* NiFe2TiO6 in R3: DFT-r2SCAN (remark: doubtful) shear modulus (Hill average) 83.77 GPa, Young's modulus (Hill average) 221.5 GPa, elastic constant C11 341.5 GPa, elastic constant C12 170.5 GPa, elastic constant C13 139.2 GPa, elastic constant C33 298.1 GPa
* Ca2Sb2O7 (calcium pyroantimonate) in P21: MACE-MPA-0 (machine-learned potential) shear modulus (Hill average) 59.00 GPa, Young's modulus (Hill average) 148.7 GPa, Poisson's ratio (Hill average) 0.260, longitudinal speed of sound in a polycrystal 6.059 km/s, transverse speed of sound in a polycrystal 3.450 km/s, elastic Debye temperature 482.3 K
* RhCuSn3 in I4mm: PET-OMat-S (machine-learned potential) shear modulus (Hill average) 10.49 GPa, Young's modulus (Hill average) 29.85 GPa, elastic constant C11 94.30 GPa, elastic constant C12 63.88 GPa, elastic constant C13 45.83 GPa, elastic constant C33 87.32 GPa
* Y6Al2CN in P4/mmm: SevenNet-0 (machine-learned potential) shear modulus (Hill average) 34.04 GPa, Young's modulus (Hill average) 88.39 GPa, elastic constant C11 138.2 GPa, elastic constant C12 42.32 GPa, elastic constant C13 40.96 GPa, elastic constant C33 133.0 GPa
* CsCdAs3O6 in R3: MACE-MPA-0 (machine-learned potential) shear modulus (Hill average) 8.69 GPa, Young's modulus (Hill average) 22.86 GPa, elastic constant C11 26.12 GPa, elastic constant C12 15.27 GPa, elastic constant C13 12.61 GPa, elastic constant C33 62.08 GPa
* Cs2BaO2 in P-1: MACE-MPA-0 (machine-learned potential) shear modulus (Hill average) 5.34 GPa, Young's modulus (Hill average) 14.00 GPa, Poisson's ratio (Hill average) 0.312, longitudinal speed of sound in a polycrystal 2.095 km/s, transverse speed of sound in a polycrystal 1.095 km/s, elastic Debye temperature 114.3 K
* Pt3AlNi4 in Pmm2: MACE-MPA-0 (machine-learned potential) shear modulus (Hill average) 69.13 GPa, Young's modulus (Hill average) 186.9 GPa, Poisson's ratio (Hill average) 0.352, longitudinal speed of sound in a polycrystal 4.764 km/s, transverse speed of sound in a polycrystal 2.275 km/s, elastic Debye temperature 322.6 K
* Sc5Ag4Zn in P4/mmm: PET-OMAD-S (machine-learned potential) shear modulus (Hill average) 33.45 GPa, Young's modulus (Hill average) 88.49 GPa, elastic constant C11 106.0 GPa, elastic constant C12 71.03 GPa, elastic constant C13 72.19 GPa, elastic constant C33 106.1 GPa
* Mg6SnAl in P4/mmm: SevenNet-l3i5 (machine-learned potential) shear modulus (Hill average) 7.83 GPa, Young's modulus (Hill average) 22.12 GPa, elastic constant C11 57.87 GPa, elastic constant C12 34.44 GPa, elastic constant C13 34.36 GPa, elastic constant C33 56.38 GPa
* LuAl2CNO in R-3m: MACE-MPA-0+D3(BJ) (machine-learned potential) shear modulus (Hill average) 120.8 GPa, Young's modulus (Hill average) 298.7 GPa, elastic constant C11 380.9 GPa, elastic constant C12 129.3 GPa, elastic constant C13 103.9 GPa, elastic constant C33 286.5 GPa
* Cd3InTa2Pd18 in I4mm: PET-OMAD-S (machine-learned potential) shear modulus (Hill average) 64.34 GPa, Young's modulus (Hill average) 171.3 GPa, elastic constant C11 283.7 GPa, elastic constant C12 89.73 GPa, elastic constant C13 139.7 GPa, elastic constant C33 216.7 GPa
* MgSbTe2I in C2/m: PET-OMAD-S (machine-learned potential) shear modulus (Hill average) 14.09 GPa, Young's modulus (Hill average) 35.18 GPa, Poisson's ratio (Hill average) 0.249, longitudinal speed of sound in a polycrystal 2.761 km/s, transverse speed of sound in a polycrystal 1.597 km/s, elastic Debye temperature 166.6 K
* Zr2NiSi3 in P63/mmc: SevenNet-0 (machine-learned potential) shear modulus (Hill average) 68.27 GPa, Young's modulus (Hill average) 180.8 GPa, elastic constant C11 266.3 GPa, elastic constant C12 131.8 GPa, elastic constant C13 114.4 GPa, elastic constant C33 285.9 GPa
* CoNi3GeSi3 in Pm: PET-OMat-S (machine-learned potential) shear modulus (Hill average) 68.34 GPa, Young's modulus (Hill average) 180.1 GPa, Poisson's ratio (Hill average) 0.318, longitudinal speed of sound in a polycrystal 6.240 km/s, transverse speed of sound in a polycrystal 3.226 km/s, elastic Debye temperature 464.7 K
* Mo2IrNiSi2 in F-43m: PET-OMat-S (machine-learned potential) shear modulus (Hill average) 41.74 GPa, Young's modulus (Hill average) 116.8 GPa, elastic constant C11 238.6 GPa, elastic constant C12 170.0 GPa, elastic constant C44 47.60 GPa, Poisson's ratio (Hill average) 0.399
* Cs2AgCuBr6 in I4/mmm: DFT-PBEsol shear modulus (Hill average) 8.53 GPa, Young's modulus (Hill average) 21.84 GPa, elastic constant C11 39.68 GPa, elastic constant C12 20.61 GPa, elastic constant C13 5.27 GPa, elastic constant C33 21.31 GPa
* La3Zn2Cd4 in C2/m: SevenNet-0 (machine-learned potential) shear modulus (Hill average) 12.50 GPa, Young's modulus (Hill average) 34.32 GPa, Poisson's ratio (Hill average) 0.373, longitudinal speed of sound in a polycrystal 2.953 km/s, transverse speed of sound in a polycrystal 1.330 km/s, elastic Debye temperature 150.7 K
* FeRhPd2 in P4/mmm: PET-OMat-S (machine-learned potential) shear modulus (Hill average) 74.41 GPa, Young's modulus (Hill average) 190.7 GPa, elastic constant C11 203.2 GPa, elastic constant C12 125.9 GPa, elastic constant C13 111.1 GPa, elastic constant C33 203.9 GPa
* ordered Ba0.75Ca0.25S in P4/mmm, in the Ba3CaSe4 lattice: DFT-r2SCAN shear modulus (Hill average) 21.89 GPa, Young's modulus (Hill average) 52.04 GPa, elastic constant C11 57.61 GPa, elastic constant C12 14.86 GPa, elastic constant C13 12.56 GPa
* KAlTe2 in I4/mcm: SevenNet-l3i5+D3(BJ) (machine-learned potential) shear modulus (Hill average) 13.11 GPa, Young's modulus (Hill average) 32.94 GPa, energy relative to the C2/c structure -23.54 meV/atom, Poisson's ratio (Hill average) 0.256, longitudinal speed of sound in a polycrystal 3.056 km/s, transverse speed of sound in a polycrystal 1.749 km/s
* CrFePt2 in C2/m: PET-OMat-S (machine-learned potential) shear modulus (Hill average) 105.9 GPa, Young's modulus (Hill average) 276.7 GPa, highest zone-centre vibration of the computed cell 268.1 cm⁻¹, energy relative to the Pmm2 order -5.022 meV/atom, Poisson's ratio (Hill average) 0.306, longitudinal speed of sound in a polycrystal 4.938 km/s
* Li2WS4 in I-42m: DFT (LDA) (remark: doubtful: it relaxed to a cell whose proportions differ from the given one's by over 8%) shear modulus (Hill average) 9.06 GPa, Young's modulus (Hill average) 23.56 GPa, elastic constant C11 48.51 GPa, elastic constant C12 9.04 GPa, elastic constant C13 15.80 GPa, elastic constant C33 17.59 GPa
* Zr4NiGaN2 in P-6m2: PET-OMat-S (machine-learned potential) shear modulus (Hill average) 70.72 GPa, Young's modulus (Hill average) 182.7 GPa, elastic constant C11 242.9 GPa, elastic constant C12 101.5 GPa, elastic constant C13 100.1 GPa, elastic constant C33 226.0 GPa
* ordered TlO3Br0.5Cl0.5 in R3m: MACE-MPA-0 (machine-learned potential) shear modulus (Hill average) 7.16 GPa, Young's modulus (Hill average) 18.92 GPa, elastic constant C11 41.29 GPa, elastic constant C12 21.05 GPa, elastic constant C13 13.35 GPa, elastic constant C33 14.06 GPa